Compound  Space group  System  Theory  Calculated energy gap [eV]
PdGeS4  P2/m  -  B1WC  1.14
Al2GeTe  I-42d  [100], [001] shear strain component = +2.25%  B3LYP+SOC  2.03